First-principles data

| Compound | Space group | Method | Remark | Formation energy [eV per atom] | experiment |
|---|---|---|---|---|---|
| AuBa₂As | R3̄m | DFT (LDA) | - | -0.84 | - |
| Au₂ZnGeS₂Se₂ | C2 | DFT-PBEsol | - | -0.29 | - |
| Y₃SbTe₂ | P3̄m1 | DFT (LDA) | - | -1.42 | - |
| TaAgTlKSe₄ | I222 | PET-OMAD-S+D3(BJ) (machine-learned potential) | - | -0.60 | - |
| RuTa₂Zr | P4mm | DFT-r2SCAN | - | -0.28 | - |
| GaCo₄Fe₃ | P4/mmm | DFT-HSE06 | - | -0.40 | - |
| Zn₂SiO₄ | Cmmm | DFT-r2SCAN | - | -2.06 | Zn2SiO4 (R-3): formation enthalpy = -1636.7 kJ/mol (298 K) |
| Ga₃PSb₂ | Imm2 | DFT-r2SCAN | - | -0.29 | - |
| BAlNP | Pmc2₁ | DFT-PBEsol | - | -0.44 | - |
| PtMgSi | F4̄3m | DFT (LDA) | - | -0.57 | - |
| AlAgY | P6̄m2 | rSCAN | doubtful: it includes the strain energy of another functional's geometry | -0.47 | - |
| LuLaS₂ | P4/mmm | r²SCAN+rVV10 | - | -2.23 | - |
| ZrBaN₂ | P4/nmm | DFT-PBEsol | - | -1.43 | - |
| Zn₆MgS₇ | R3m | DFT-PBEsol | - | -0.91 | - |
| In3Al2P4As | R3m | PET-MAD-S 1.6 (machine-learned potential) | - | -0.48 | - |
| Hf₄P | Pm3̄m | MACE-MPA-0 (machine-learned potential) | - | -0.23 | - |